Simulation summary

Bi on the Al site in alpha-aluminium fluoride (R-3c, no. 167) was studied in DFT-HSE06, where its shortest Bi–F separation, defect charge +2 equals 1.97 Å, its Bi displacement from the ideal lattice site, charge state +2 equals 0.00 Å, its shortest Bi–F separation, defect charge +1 equals 2.07 Å, its Bi displacement from the ideal lattice site, charge state +1 equals 0.01 Å, its shortest Bi–F separation, defect charge 0 equals 2.18 Å and its Bi displacement from the ideal lattice site, charge state 0 equals 0.03 Å.